Within r2SCAN+rVV10, a (10-1) slab of Mg2Na3SbO6 [C2/m] is found to have a γ_surf of 1.11 J/m2.

Sb2Se3 (antimony selenide) [Pnma] was studied in AMSET without the carriers' screening of phonons (r2SCAN's bands fitted to HSE06's, with spin-orbit coupling), where its AMSET-calculated hole mobility μh at 900 K equals 3 cm² V⁻¹ s⁻¹, its AMSET power factor S²σ at optimal hole doping at 900 K equals 7.5 μW/(cm K²), its S (AMSET, p = 10¹⁹ cm⁻³, T = 900 K) equals 491 μV/K, its figure of merit zT at 900 K and optimal hole doping, using an assumed value of κl equals 0.46, its hole mobility μh at 900 K along the second-highest-mobility axis (AMSET) equals 5 cm² V⁻¹ s⁻¹ and its 1/τ_POP (holes, pure crystal, 900 K) equals 405.3 per ps.

Within r2SCAN+U with the gap of HSE06, with independent particles, Sn2MnO6 [Pbcn] (gap: HSE06, wavelength: 193, period: 100, width: 30, height: 150) is found to have a film refractive index at 193 nm of 1.93 and an imaginary part of the film's refractive index at 193 nm of 1.23.

Within HSE06 hybrid DFT, AlS (aluminum monosulfide) [R3m] is found to have a magnetic moment per atom of 0.00 μB per atom.

Within r2SCAN+D4, ZrSiTe [P4/nmm] is found to have a shear modulus of 41 GPa and an elastic modulus of 95 GPa.

AlSiCN [P3m1] was studied in Boltzmann equation in r2SCAN, where its off-diagonal fraction κOD/κL at 300 K (BTE, r2SCAN) equals 0.02 %, its highest-to-lowest directional ratio of lattice thermal conductivity κl at 300 K obtained by solving the BTE with r2SCAN force constants equals 1.44, its smallest principal value of the lattice thermal conductivity tensor at 300 K from the Boltzmann transport equation with r²SCAN equals 231.93 W m-1 K-1, its mean ratio of phonon line width to phonon frequency at 300 K (DFT-BTE, r2SCAN) equals 0.18 % and its average lattice thermal conductivity at 300 K (r2SCAN) equals 300.2 W m-1 K-1.

Nb5TiC6 [C2/m] was studied in r2SCAN meta-GGA, where its formation enthalpy equals -0.71 eV per atom.

A (101) slab of GaAg2BSe4 [I-4] was studied in r2SCAN+rVV10, where its γ_surf equals 0.44 J/m2.

A (10-2) slab of Sb3AsTe6 [P21/m] was studied in r2SCAN+rVV10, where its ionization potential equals 4.74 eV.

chalcopyrite silver aluminum telluride was studied in PBEsol, with HSE06's band energies, where its share of electron resistivity from LA and TA phonon scattering (nearest 5%) equals 5 %, its τm (electrons) equals 110 fs, its best-axis electron mobility from a full-matrix-element calculation equals 1300 cm² V⁻¹ s⁻¹, its magnitude of the Seebeck coefficient at an electron concentration of 10¹⁸ cm⁻³ in that model equals 220 μV/K, its DOS effective mass m*d of electrons with HSE06 band energies equals 0.14 mₑ and its percentage of hole resistivity due to acoustic phonon scattering (rounded to the nearest 5%) equals 5 %.

Within strained cells' levels (r2SCAN, without spin-orbit coupling), BiSbTeSe2 [R3m] is found to have a hole deformation potential of 4.2 eV.

ordered ErTe0.5Se0.5 [R3m] was studied in r2SCAN+rVV10, where its luminous transmittance in daylight (10 nm film) equals 51 %, its quasi-static Q_LSPR (−ε1/ε2) at 633 nm equals 0.35, its optical reflectance for 633 nm light equals 57 % and its ΔR between polarizations at 633 nm equals 7 points.

NiLaSb [P63/mmc] was studied in r2SCAN meta-GGA, where its incompressibility equals 88 GPa.

Within r2SCAN+rVV10, Rb4As3 [Cmcm] is found to have a mean atomic volume of 36.0 Å3/atom.

Within r2SCAN meta-GGA, a (031) slab of RuDy2Tb [Pnma] is found to have a WF of 3.08 eV.

Within HSE06 hybrid DFT, AgSbTe [C2/m] is found to have a density ρ of 6.62 g/cm3 and an energy above the lowest-energy combination of other phases of 42 meV per atom.

Within r2SCANh, pyrochlore lanthanum zirconate is found to have an optical permittivity ε_opt of 4.25, a frequency of the softest optical mode at the Brillouin-zone center of 55 1/cm and a highest zone-centre vibrational frequency including the LO shift of 747 1/cm.

Within r2SCAN meta-GGA, Ta2Ti3C4 [P-3m1] is found to have a r2SCAN electron-phonon resistivity at 300 K in the lowest-resistivity direction of 17.87 micro-ohm cm, a maximum-to-minimum directional resistivity ratio from the r²SCAN functional of 1.09, a r2SCAN electron-phonon resistivity at 77 K in the Ziman approximation of 1.32 micro-ohm cm, a r2SCAN relative temperature coefficient of the electron-phonon resistivity, d(ln ρ)/dT, at 300 K of 0.495 % per K, a Drude scattering time τ at 300 K of 18.7 fs and an unscreened plasma frequency ωp from the r²SCAN functional of 3.78 eV.

Within r2SCAN+rVV10, Th5SbTe4 [P4/mmm] is found to have a mean atomic volume of 28.4 Å3/atom.

CdBe2Se3 [Cmc21] was studied in r2SCAN+rVV10, where its density ρ equals 5.05 g/cm3 and its cohesive energy equals 3.72 eV per atom.

KAg3TeSe [P-1] was studied in r2SCAN+rVV10, where its incompressibility equals 33 GPa.

Within DD-RSH-CAM with spin-orbit coupling, wurtsalt ZnZrN2 [P3m1] is found to have a computed excess of the smallest direct bandgap over the fundamental bandgap at the DD-RSH-CAM level of 0.64 eV.

The (103) surface of HgTeSe2 [P42/ncm] was studied in r2SCAN+rVV10, where its γ_surf equals 0.23 J/m2.

Within r2SCAN with the gap of HSE06, with independent particles, monoclinic lithium stannate is found to have an imaginary part of the film's refractive index at 365 nm of 0.00 and a film refractive index at 365 nm of 1.89.